Computed values

scandium aluminum gallium nitride Sc2AlGaN4 in #6, under an applied pressure of 5 GPa by B1WC => calculated band gap 2.75 eV
SrCF in #12 by TASK => electron effective mass 0.93 electron masses
Co-Ir compound Co2Ir in #140 by MACE-MPA-0 (machine-learned potential) => formation energy 0.41 eV per atom
Nb-Co-Al compound Nb2Co2Al in #71 by DFT-HSE06 => volume 14.1 Å³ per atom